Simulation summary

Within r2SCAN, an O atom (bonded to 4 In; 2.60 Å from the defect) at an O vacancy holding two H (charge +2; as one H on metal and a hydroxyl; the missing O was bonded to 4 In; nearest metals In at 2.1 Å, In at 2.3 Å, In at 2.5 Å, In at 2.6 Å and Ga at 3.3 Å) in amorphous 4:1:1 indium-gallium-zinc oxide (remark: such values missed their lab check; a learned potential made the glass) is found to have a quadrupole coupling C_Q of ¹⁷O of -2.94 MHz and a field-gradient asymmetry η of 0.88. Within HSE06, Si on Hf's site next to Ta on Hf's site in HfO2 (Pca21) (in its lowest form at each charge) (remark: not checked against measurements) is found to have a relaxation volume (charge -2, Fermi level at the valence band top) of 6.4 Å³ and a relaxation volume (charge -2, Fermi level at the conduction band bottom) of 3.6 Å³. The recoil ejection of Br from the surface of (0001)-oriented ruthenium with 1.3 × 10¹⁴ bromine atoms/cm² added to its bare surface (momentum imparted along the outward normal to the topmost atom, Br, held to the surface by 3 Br-Ru bonds, 0.76 nm² surface cell at 0 K) was studied in r²SCAN molecular dynamics (remark: not checked against measurements), where its outward kinetic energy left to the Br once it has escaped (estimated after a recoil of 3.94 eV) equals 0.14 eV and its outward kinetic energy left to the Br once it has escaped (estimated after a recoil of 5.501 eV) equals 1.72 eV. Within LDA, NaCl-type GaN with 16.7% Li and 16.7% Nb substitution on the cation sublattice (fully relaxed, single Ga32Li8Nb8N48 SQS) (remark: the same calculation in r2SCAN+rVV10 missed its lab check) is found to have an energy relative to the wurtzite phase of 252.5 meV per formula unit. Within PBEsol on HSE06 geometries, Cd on Ga's site next to a vacancy of N in wurtzite GaN (P63mc) (charge +1, spin 1/2, about Cs symmetry, nucleus: Cd with 3 N at 2.17 to 2.18 Å, part of the defect and with the most spin) (remark: this charge is never the stable one; the isotropic part lacks core polarization) is found to have an isotropic ¹¹¹Cd hyperfine coupling a of -365 MHz and an axial ¹¹¹Cd hyperfine coupling b (A∥ = a + 2b) of -52.4 MHz. Within rev-vdW-DF2, atomic Si adsorbed on Si-terminated tetragonal WSi2(112) precovered with 16.9 Si per nm² (cell cross-section 1.24 nm^2) (remark: the surface itself rearranges; the layer rearranges into a lower form than its reference; the layer has a lower arrangement that the search missed) is found to have a net Bader charge on the adsorbate of 0.18 e, a work function change on adsorption of 0.09 eV and a highest harmonic wavenumber of the adsorbate of 284 cm-1. The removal of one surface atom as NH3(g) on β-phase Si3N4(10-10) with 4.5 NH2 and 4.5 NH per nm² and 0.8 HF per nm² adsorbed on it (1.32 nm^2 surface supercell) was studied in RPBE//r²SCAN+rVV10 (remark: not checked against measurements; an upper bound), where its removal energy (at the easiest site found, with any ligands taken from the surface) equals 0.11 eV. Within r²SCAN+rVV10, layered hexagonal phase of AlN containing beryllium at 12.5% and titanium at 12.5% of the cation sites, constrained to stay flat (fully relaxed, single Al36Be6Ti6N48 SQS) is found to have a volume per cation site of 19.39 Å³ and a c/a ratio of 1.281. Within r²SCAN+rVV10, a C atom (bonded to H and 2 C) of intact adsorbed hexafluoroacetylacetone (enol) on TiN(111) slab capped by a complete layer of NH in place of the next N plane (surface coverage 1.08 nm⁻²) (remark: an idealized termination; a bond of the surface opens) is found to have a bond length C-H of 1.08 Å, a shortest bond length C-C of 1.35 Å, a longest bond length C-C of 1.45 Å and a height above the adsorbate-free surface's top heavy atom of 3.2 Å. The K–Zr complex (K_i–Zr_Si) in α-quartz SiO2 (No. 154) (charge +1, atom: Zr with 4 O at 1.93 to 1.96 Å, part of the defect) was studied in HSE06 ΔSCF on r²SCAN geometries (remark: such values missed their lab check, which had only other elements), where its core-level Zr 3d binding-energy shift (relative to Zr on Si's site at charge 0) equals 1.03 eV. An In atom (with a share of the trapped electrons; neighbours O at 2.14, 2.20, 2.28, 2.34, 2.53 and 2.62 Å; nearest metal In at 2.69 Å; 2.66 Å from the defect) at interstitial H (charge -1; as a hydroxyl; nearest metals Ga at 2.4 Å, Ga at 2.6 Å, In at 2.7 Å, Ga at 2.9 Å and In at 2.9 Å) in amorphous InGaO_x (In/Ga = 1/2) was studied in r2SCAN (remark: such values missed their lab check, which had only other elements; a learned potential made the glass; metals trap two of the electrons, and in HSE06 such forms are almost never as stable as charge +1; includes a lasting rearrangement of the glass), where its quadrupole coupling C_Q of ¹¹⁵In equals -328 MHz and its field-gradient asymmetry η equals 0.42. MgZnO2 (Pmc21) with Al on 6.25% of the Zn sites (1.3×10²¹ cm⁻³) (ordered alloy, periodic array of neutral dopants, at the undoped r2SCAN lattice, no spin-orbit coupling) was studied in r2SCAN (remark: not checked against measurements), where its band velocity relative to the undoped band's (corrected for the array's band folding, at the Fermi surface) equals 1, its spectral weight kept by the unfolded band (at the Fermi surface) equals 99 %, its share of the band on Al (at the Fermi surface) equals 0.7 % and its share of the band on the replaced atom before doping (at the Fermi surface) equals 1.9 %. A Ga atom (bonded to 4 O at 1.82 to 1.89 Å) (the lower in coupling of 2 such) in amorphous GaZnO_x (Ga/Zn = 1/5) (pristine structure from quench run 5) was studied in LAK on r²SCAN geometries (remark: such values missed their lab check; a learned potential made the glass), where its quadrupole coupling C_Q of ⁷¹Ga equals -13.7 MHz. Within transition-state theory on HSE06-D3(BJ)//r²SCAN+rVV10 with a CCSD(T) cluster correction, the reaction Ga(C2H5)2* → GaH(C2H5)* + C2H4(g) (β-hydride elimination; the group's β H atom goes to the Ga atom that bore the alkyl) at the two atoms of one dimer (Ge-Ga(C2H5)2 and Ge-H) on otherwise H-covered Si(001)-2×1, with its top layer of Ge (slab area 2.36 nm² per cell) (remark: not checked against measurements) is found to have a log10 of the rate constant of crossing the barrier in s⁻¹ (400 °C) of 1.9, a log10 of the rate constant of crossing the barrier in s⁻¹ (600 °C) of 4.3, a log10 of the rate constant of crossing the barrier in s⁻¹ (800 °C) of 5.8 and a log10 of the rate constant of crossing the barrier in s⁻¹ (1000 °C) of 6.8. Within PBEsol on HSE06 geometries, the C–B complex (C_N–B_Al) in AlN (q = +2, S = 1/2, approximate Cs symmetry) is found to have a net spin on all the Al atoms of 0.16 electrons, a net spin on all the B atoms of 0.00 electrons, a net spin on all the C atoms of 0.57 electrons and a net spin on all the N atoms of 0.28 electrons. Within RPBE on rescaled r²SCAN geometries, a free-standing 1.14 nm thick (100) film of Rh (Fm-3m) (6 atomic layers, with 6.9 Cl atoms/nm² adsorbed in an ordered layer on the top face, 300 K, current along [011]) (remark: not checked against measurements; functionals differ widely on its moments) is found to have a ballistic conductance per width of 19.5 G₀/nm, a ballistic conductance per cross-sectional area of 1.31 ×10¹⁵ S/m², a ratio to the bulk's ballistic conductance per area of 0.579, a ratio to the bulk's conductivity (at the same constant relaxation time) of 0.380 and a ratio to the clean film's ballistic conductance (along the same crystal direction) of 0.727. Within harmonic transition-state theory on rev-vdW-DF2, the reaction Ti(cyclo[CCHCHCHCH])Cl3* → TiCl3* + cyclo[CCHCHCHCH]* on Si/Ti-terminated C54-TiSi2(131) (axes a < b < c) (remark: this method missed its lab check on barriers; an adsorbate's ring lies on the surface, and has nearly left its metal; close to its periodic image, so may depend on the cell's size; the saddle has no imaginary mode on a rigid slab; the barrier may be too low, as DFT didn't follow the whole path; the saddle is mainly another motion than the bond's breaking) is found to have a log10 of the forward rate constant in s⁻¹ (200 °C) of 1.1, a log10 of the forward rate constant in s⁻¹ (300 °C) of 3.2 and a log10 of the forward rate constant in s⁻¹ (400 °C) of 4.6. Within r²SCAN with a full core hole, an O atom (neighbours Ga at 1.83 Å (which has 4 O), Ga at 1.90 Å (4 O), In at 2.13 Å (6 O)) in amorphous In-Ga oxide (In:Ga = 1:1) (defect-free, quenched sample 6, 1 eV broadening, energy scale calibrated to ZnO's measured peak) (remark: such values missed their lab check; a learned potential made the glass) is found to have an onset of the O K-edge absorption (where the cross-section reaches 0.25 Mb) of 532.17 eV, a centroid of the O K-edge absorption (over 528 to 548 eV) of 538.71 eV, a peak energy of the O K-edge absorption (1st of 3 peaks) of 536.2 eV, a peak energy of the O K-edge absorption (2nd of 3 peaks) of 538.6 eV and a peak energy of the O K-edge absorption (3rd of 3 peaks) of 543.5 eV. interstitial Ni in amorphous ZnSnO3 (ensemble mean over amorphous models, lowest-energy site in each) was studied in PBEsol on r²SCAN geometries (remark: not checked against measurements; a learned potential made the glass; charge or spin leaves the guest in some cells; this method may prefer other sites; inside a band), where its transition level above valence band (+3/+2) equals -0.02 eV. Br trapped at a vacancy of Si in RhSi (Pnma) (Br next to 6 Rh and 4 Si) was studied in PBEsol on rescaled r²SCAN geometries (remark: not checked against measurements; the lowest interstitial has a host atom off its site, which may take a high barrier to reach; the small cell strains the interstitial, raising its energy), where its binding energy of interstitial Br to the vacancy (positive if they attract, without zero-point energy) equals 5.56 eV and its binding energy of interstitial Br to the vacancy (positive if they attract, with zero-point energy from r2SCAN) equals 5.56 eV. An O atom (neighbours Ga at 1.88 Å (which has 5 O), Ga at 1.88 Å (5 O), Ga at 1.97 Å (5 O)) in amorphous InGaO_x (In/Ga = 1/5) (defect-free, melt-quenched sample 4, broadened by 1 eV, energy scale aligned to the experimental peak of ZnO) was studied in LAK with a full core hole on r²SCAN geometries (remark: not checked against measurements; a learned potential made the glass), where its peak cross-section of the O K-edge absorption (1st of 2 peaks) equals 1.34 Mb and its peak cross-section of the O K-edge absorption (2nd of 2 peaks) equals 0.81 Mb. Within r2SCAN, an O atom (bonded to 4 In; 3.60 Å from the defect) at an O vacancy holding one H (charge +1; as H on metal; the missing O was bonded to 4 In; nearest metals In at 1.9 Å, In at 2.4 Å, In at 2.4 Å, In at 2.8 Å and Zn at 3.5 Å) in amorphous In-Zn oxide (In:Zn = 2:1) (remark: such values missed their lab check; a learned potential made the glass) is found to have a quadrupole coupling C_Q of ¹⁷O of -2.87 MHz and a field-gradient asymmetry η of 0.63. an additional He atom in a-TaN (in one cell, at the most stable site, with nearby atoms N 2.36, N 2.40, N 2.48, N 2.53, N 2.57, N 2.63, Ta 2.81, Ta 2.81, Ta 2.89, Ta 3.00, Ta 3.08, Ta 3.13, Ta 3.22, Ta 3.36, Ta 3.36, Ta 3.37 Å away, without zero-point energy) was studied in PBEsol on rescaled r²SCAN geometries (remark: not checked against measurements; a learned potential made the glass), where its solution energy at the most stable site (per atom, from He gas) equals 0.55 eV. Within r2SCAN, Mg-doped polar orthorhombic Hf0.5Zr0.5O2 (Pca2₁) with Mg on 6.25% of cation sites and charge-compensating vacancies on 3.12% of O sites (film orientation (111), biaxial strain -2%, alloy model: one Hf15Zr15Mg2O62 SQS, domain state: single, tensor axes: 1 = long axis, 3 = P direction from the fluorite reference) (remark: not checked against measurements) is found to have a piezoelectric constant d33,f of a clamped film (along its normal) of -3.99 pm/V.